r²SCAN run on La2NiZn (space group Amm2) finished: G = 8 GPa, Young's modulus = 24 GPa
Boltzmann equation in r²SCAN run on MgSnAsP (space group #24) finished: wave-like tunneling fraction of the lattice thermal conductivity at 300 K from the Boltzmann transport equation with r2SCAN = 0.58 %, κ_L anisotropy (max/min) at 300 K from the r²SCAN phonon BTE = 1.08, minimum principal component of κ_ph(300 K) from the BTE at the r²SCAN level = 12.81 W/m-K, mean relative phonon linewidth at 300 K (BTE, r2SCAN) = 0.79 %, r²SCAN-calculated mean κ_ph at 300 K = 13.4 W/m-K